DFT results

We ran r2SCAN on Nb2TiHfGe2(100) (I4mm, tetragonal) (film 7.6 angstroms in thickness) and found that its mean distance to the closest neighbouring atom is 2.680 angstrom, its separation of the film's two opposite outermost atomic planes is 6.071 angstrom and its shortest interatomic contact is 2.583 angstrom.
When GaLa5Se4(100) (I4/m, tetragonal) (film 4.8 angstroms in thickness) is calculated with r2SCAN, the mean distance to the closest neighbouring atom is 2.957 angstrom, the separation of the film's two opposite outermost atomic planes is 4.342 angstrom and the shortest interatomic contact is 2.885 angstrom.